Q: What does r2SCAN+rVV10 give for Hf₀.₅Zr₀.₅O₂, tetragonal, S.G. P42/nmc (clamped to the polar phase's (111) plane at -2% biaxial strain, in its own lowest orientation, one quasi-random Hf16Zr16O64 cell) (remark: this method missed its lab check; the tetragonal cell is distorted, and is tetragonal only on average)?
A: The average low-frequency dielectric constant at constant strain is 23.1, the out-of-plane static permittivity at fixed strain, fourfold axis about 55° from the film normal is 19.4, the lowest principal static dielectric constant at constant strain is 16.3, the intermediate principal static dielectric constant (strain-clamped) is 22.5 and the largest principal static dielectric constant at fixed strain is 30.4.

Q: What does DFT (PBEsol) give for a (101) superlattice of rutile TiO2 and ZrO2 (2 and 1 cation planes in turn, stress-free, space group P21/c, the ideal rutile cell's axes, single domain at 0 K and fixed strain) (remark: the same calculation in r2SCAN+rVV10 missed its lab check; the rutile cell can't hold a distortion that may lower it; undoped rutile TiO2 comes out much too soft)?
A: The mean static relative permittivity is 121, the static permittivity ε⊥ perpendicular to the layers is 108, the static κ along the a axis is 72.0, the static dielectric tensor component εbb is 172 and the c-axis static dielectric constant is 119.

Q: What does DFT-LDA give for O-deficient, Sc-doped monoclinic Hf₀.₅Zr₀.₅O₂ (P21/c), 6.25% of cation sites holding Sc and 1.56% of O sites empty for charge neutrality (clamped to the polar phase's (001) plane at -1% biaxial strain, in its own lowest orientation, one quasi-random Hf15Zr15Sc2O63 cell) (remark: not checked against measurements)?
A: The average low-frequency dielectric constant at constant strain is 17.7, the zero-frequency out-of-plane permittivity, strain-clamped, with the long axis along the film normal and an in-plane twofold axis is 15.1, the average high-frequency dielectric constant ε∞ is 5.12, the lowest principal static dielectric constant at constant strain is 14.9, the intermediate principal static dielectric constant (strain-clamped) is 18.6 and the largest principal static dielectric constant at fixed strain is 19.5.

Task: estimate the DFT (PBEsol) result for rutile TiO2 ((100) film strained 50% of the way to the lattice of RhO2, space group Pnn2, the ideal rutile cell's axes, single domain at 0 K and fixed strain) (remark: the same calculation in r2SCAN+rVV10 missed its lab check; functionals disagree on whether it's polar; the cell is polar, so this may be a frozen ferroelectric's response; undoped rutile TiO2 comes out much too soft).
Answer: mean static relative permittivity 186, out-of-plane static dielectric constant 200, static κ along the a axis 200, static dielectric tensor component εbb 175 and c-axis static dielectric constant 184

Q: What does DFT (PBEsol) give for charge-compensated Al-doped tetragonal Hf₀.₅Zr₀.₅O₂ (P42/nmc) with Al on 6.25% of cation sites and vacancies on 1.56% of O sites (clamped to the polar phase's (111) plane at 0% biaxial strain, in its own lowest orientation, one quasi-random Hf15Zr15Al2O63 cell) (remark: the same calculation in r2SCAN+rVV10 missed its lab check; the tetragonal cell is distorted, and is tetragonal only on average; functionals disagree widely)?
A: The average low-frequency dielectric constant at constant strain is 56.7, the out-of-plane static permittivity at fixed strain, fourfold axis about 55° from the film normal is 39.0, the lowest principal static dielectric constant at constant strain is 20.0, the intermediate principal static dielectric constant (strain-clamped) is 44.2 and the largest principal static dielectric constant at fixed strain is 106.0.

Q: What does r2SCAN meta-GGA give for the tetragonal polymorph of ZrO₂ (P42/nmc) with cerium replacing 6.25% of the host cations (clamped to the polar phase's (111) plane at +3% biaxial strain, in its own lowest orientation, one quasi-random Zr30Ce2O64 cell) (remark: the same calculation in r2SCAN+rVV10 missed its lab check; the tetragonal cell is distorted, and is tetragonal only on average)?
A: The average low-frequency dielectric constant at constant strain is 33.4, the out-of-plane static permittivity at fixed strain, fourfold axis about 55° from the film normal is 27.9, the lowest principal static dielectric constant at constant strain is 21.1, the intermediate principal static dielectric constant (strain-clamped) is 32.4 and the largest principal static dielectric constant at fixed strain is 46.8.

Task: estimate the DFT-LDA result for the anatase polymorph of TiO₂ with 1 O-site vacancy and substitution of 2 Ti by B per 16 formula units (lowest arrangement found, stress-free, space group P-1, the ideal anatase cell's axes a ≤ b, single domain at 0 K and fixed strain) (remark: the same calculation in r2SCAN+rVV10 missed its lab check).
Answer: mean static relative permittivity 30.7, static κ along the a axis 36.2, static dielectric tensor component εbb 34.1 and c-axis static dielectric constant 21.6

Q: What does r2SCAN meta-GGA give for charge-compensated Sr-doped tetragonal Hf₀.₅Zr₀.₅O₂ (P42/nmc) with Sr on 3.12% of cation sites and vacancies on 1.56% of O sites (clamped to the polar phase's (001) plane at -2% biaxial strain, in its own lowest orientation, one quasi-random Zr16Hf15SrO63 cell) (remark: the same calculation in r2SCAN+rVV10 missed its lab check; the tetragonal cell is distorted, and is tetragonal only on average; linear only in small fields)?
A: The average low-frequency dielectric constant at constant strain is 33.6, the through-thickness static dielectric constant κ at constant strain, for a film with its fourfold axis along the normal is 21.6, the lowest principal static dielectric constant at constant strain is 21.6, the intermediate principal static dielectric constant (strain-clamped) is 37.5 and the largest principal static dielectric constant at fixed strain is 41.8.

Q: What does HSE06 hybrid DFT give for charge-compensated Al-doped tetragonal Hf₀.₇₅Zr₀.₂₅O₂ (P42/nmc) with Al on 12.5% of cation sites and vacancies on 3.12% of O sites (stress-free, one quasi-random Hf21Zr7Al4O62 cell) (remark: the same calculation in r2SCAN+rVV10 missed its lab check; the tetragonal cell is distorted, and is tetragonal only on average)?
A: The average low-frequency dielectric constant at constant strain is 32.5, the lowest principal static dielectric constant at constant strain is 18.4, the intermediate principal static dielectric constant (strain-clamped) is 30.2 and the largest principal static dielectric constant at fixed strain is 48.8.

Task: estimate the DFT-LDA result for La/Ta co-doped tetragonal ZrO₂ (P42/nmc) with 12.5% La and 12.5% Ta on the cation sites (stress-free, one quasi-random Zr24La4Ta4O64 cell) (remark: the same calculation in r2SCAN+rVV10 missed its lab check; the tetragonal cell is distorted, and is tetragonal only on average).
Answer: average low-frequency dielectric constant at constant strain 35.0, lowest principal static dielectric constant at constant strain 27.1, intermediate principal static dielectric constant (strain-clamped) 37.6 and largest principal static dielectric constant at fixed strain 40.2

Task: estimate the DFT (PBEsol) result for anatase TiO2 with 2 La for Ti and 2 F for O in 8 formula units (lowest arrangement found, stress-free, space group P-1, the ideal anatase cell's axes a ≤ b, single domain at 0 K and fixed strain) (remark: the same calculation in r2SCAN+rVV10 missed its lab check; the anatase cell is partly reconstructed).
Answer: mean static relative permittivity 47.1, static κ along the a axis 34.8, static dielectric tensor component εbb 69.8 and c-axis static dielectric constant 36.8

Q: What does r2SCAN+rVV10 give for monoclinic P21/c HfO₂ with uncompensated V_O on 1.56% of the O sites (clamped to the polar phase's (001) plane at -2% biaxial strain, in its own lowest orientation, Hf32O63 cell) (remark: not checked against measurements)?
A: The average low-frequency dielectric constant at constant strain is 16.6, the zero-frequency out-of-plane permittivity, strain-clamped, with the long axis along the film normal and an in-plane twofold axis is 14.3, the average high-frequency dielectric constant ε∞ is 4.77, the lowest principal static dielectric constant at constant strain is 13.9, the intermediate principal static dielectric constant (strain-clamped) is 17.4 and the largest principal static dielectric constant at fixed strain is 18.5.

Task: estimate the r2SCAN+rVV10 result for Pca2₁ HfO₂ with 6.25% Mg on cation sites, compensated by vacancies on 3.12% of O sites ((111) film at +2% biaxial strain, one quasi-random Hf30Mg2O62 cell) (remark: not checked against measurements).
Answer: average low-frequency dielectric constant at constant strain 23.7, clamped out-of-plane dielectric constant of the film (static) 23.8, average high-frequency dielectric constant ε∞ 4.59, low-frequency dielectric constant along [100], the long axis, at constant strain 20.3, static dielectric constant along b at fixed strain 24.7 and ε33^S (static, polar axis c) 26.0

Task: estimate the r2SCAN meta-GGA result for Y,Ti-codoped polar orthorhombic (Pca2_1) Hf₀.₅Zr₀.₅O₂ with Y on 12.5% and Ti on 6.25% of the cation sites and compensating vacancies on 3.12% of the O sites (stress-free, one quasi-random Hf13Zr13Y4Ti2O62 cell).
Answer: average low-frequency dielectric constant at constant strain 25.3, low-frequency dielectric constant along [100], the long axis, at constant strain 21.7, static dielectric constant along b at fixed strain 26.2 and ε33^S (static, polar axis c) 28.0

Task: estimate the DFT-LDA result for charge-compensated Sc-doped tetragonal HfO₂ (P42/nmc) with Sc on 6.25% of cation sites and vacancies on 1.56% of O sites (clamped to the polar phase's (001) plane at 0% biaxial strain, in its own lowest orientation, one quasi-random Hf30Sc2O63 cell) (remark: the same calculation in r2SCAN+rVV10 missed its lab check; the tetragonal cell is distorted, and is tetragonal only on average).
Answer: average low-frequency dielectric constant at constant strain 28.0, static relative permittivity perpendicular to the film plane, strain held fixed, 4-fold axis lying in the plane 32.3, lowest principal static dielectric constant at constant strain 20.1, intermediate principal static dielectric constant (strain-clamped) 31.5 and largest principal static dielectric constant at fixed strain 32.5

Q: What does DFT (PBEsol) give for Ruddlesden-Popper Sr₂TiO₄ with Sr-site Ca substitution (x = 4/4 per formula unit) (lowest arrangement found, stress-free, space group P-421m, the ideal Ruddlesden-Popper cell's axes a ≤ b, single domain at 0 K and fixed strain) (remark: the same calculation in r2SCAN+rVV10 missed its lab check)?
A: The mean static relative permittivity is 58.0, the static κ along the a axis is 77.1, the static dielectric tensor component εbb is 77.1 and the c-axis static dielectric constant is 19.8.

Task: estimate the r2SCAN+rVV10 result for polar orthorhombic (Pca21) HfO2 with La on 6.25% of the cation sites and Nb on 6.25% of the cation sites ((001) film at +2% biaxial strain, one quasi-random Hf28La2Nb2O64 cell) (remark: not checked against measurements).
Answer: average low-frequency dielectric constant at constant strain 26.5, clamped out-of-plane dielectric constant of the film (static) 26.8, average high-frequency dielectric constant ε∞ 4.81, low-frequency dielectric constant along [100], the long axis, at constant strain 21.5, static dielectric constant along b at fixed strain 31.1 and ε33^S (static, polar axis c) 26.8

Q: What does DFT (PBEsol) give for Sc/Ta co-doped tetragonal ZrO₂ (P42/nmc) with 3.12% Sc and 3.12% Ta on the cation sites (stress-free, one quasi-random Zr30ScTaO64 cell) (remark: the same calculation in r2SCAN+rVV10 missed its lab check; functionals disagree widely)?
A: The average low-frequency dielectric constant at constant strain is 64.3, the lowest principal static dielectric constant at constant strain is 20.0, the intermediate principal static dielectric constant (strain-clamped) is 84.2 and the largest principal static dielectric constant at fixed strain is 88.6.

Task: estimate the DFT (PBEsol) result for TiO₂:Sr (rutile, 1 Sr_Ti + 1 V_O in 16 f.u.) (lowest arrangement found, stress-free, space group Cm, the ideal rutile cell's axes a ≤ b, single domain at 0 K and fixed strain) (remark: the same calculation in r2SCAN+rVV10 missed its lab check; the rutile cell is partly reconstructed; the rutile cell can't hold a distortion that may lower it; the cell is polar, so this may be a frozen ferroelectric's response; undoped rutile TiO2 comes out much too soft).
Answer: mean static relative permittivity 131, static κ along the a axis 104, static dielectric tensor component εbb 104 and c-axis static dielectric constant 184

Q: What does r2SCAN meta-GGA give for Pca2₁ HfO₂ with 6.25% La on cation sites, compensated by vacancies on 1.56% of O sites ((111) film at -2% biaxial strain, one quasi-random Hf30La2O63 cell) (remark: not checked against measurements)?
A: The average low-frequency dielectric constant at constant strain is 21.9, the clamped out-of-plane dielectric constant of the film (static) is 24.2, the average high-frequency dielectric constant ε∞ is 4.68, the low-frequency dielectric constant along [100], the long axis, at constant strain is 19.7, the static dielectric constant along b at fixed strain is 22.8 and the ε33^S (static, polar axis c) is 23.3.

Task: estimate the DFT (PBEsol) result for GdScO₃ in its perovskite form ((001) film at +3% biaxial strain, space group Cc, pseudocubic axes a ≤ b, single domain at 0 K and fixed strain) (remark: not checked against measurements).
Answer: mean static relative permittivity 20.4, out-of-plane static dielectric constant 18.7, static κ along the a axis 21.2, static dielectric tensor component εbb 21.3 and c-axis static dielectric constant 18.7

Task: estimate the DFT (PBEsol) result for monoclinic (P21/c) ZrO₂ with Gd on 6.25% and Ti on 3.12% of cation sites and compensating vacancies on 1.56% of O sites (stress-free, one quasi-random Zr29Gd2TiO63 cell).
Answer: average low-frequency dielectric constant at constant strain 20.8, lowest principal static dielectric constant at constant strain 17.7, intermediate principal static dielectric constant (strain-clamped) 21.4 and largest principal static dielectric constant at fixed strain 23.3

Task: estimate the DFT (PBEsol) result for monoclinic (P21/c) HfO2 with Ba on 3.12% of the cation sites and compensating vacancies on 1.56% of the O sites (clamped to the polar phase's (111) plane at +1% biaxial strain, in its own lowest orientation, one quasi-random Hf31BaO63 cell) (remark: not checked against measurements).
Answer: average low-frequency dielectric constant at constant strain 19.4, out-of-plane static dielectric constant (constant strain, long axis ~55° and twofold axis ~55° from the film normal, normal inside the obtuse angle) 21.2, average high-frequency dielectric constant ε∞ 5.12, lowest principal static dielectric constant at constant strain 16.6, intermediate principal static dielectric constant (strain-clamped) 20.3 and largest principal static dielectric constant at fixed strain 21.4

Q: What does r2SCAN+rVV10 give for O-deficient, Co-doped monoclinic HfO₂ (P21/c), 9.38% of cation sites holding Co and 4.69% of O sites empty for charge neutrality (stress-free, one quasi-random Hf29Co3O61 cell)?
A: The average low-frequency dielectric constant at constant strain is 16.4, the lowest principal static dielectric constant at constant strain is 14.4, the intermediate principal static dielectric constant (strain-clamped) is 17.0 and the largest principal static dielectric constant at fixed strain is 17.7.